DFT results

Within r2SCAN meta-GGA, an H atom (of a hydroxyl; nearest O at 0.963 and 3.31 Å; its O has Zn at 1.96 Å (which has 4 O), Zn at 2.02 Å (4 O), In at 2.52 Å (5 O)) at interstitial H (charge +1; as a hydroxyl; nearest metals Zn at 2.6 Å, Zn at 2.6 Å and In at 3.1 Å) in underdense amorphous InGaZnO4 of density 4.75 g/cm³ (remark: such values missed their lab check, which had only other elements; a learned potential made the glass) is found to have a ²H quadrupole coupling constant C_Q of 0.312 MHz and an electric field gradient asymmetry parameter of 0.03.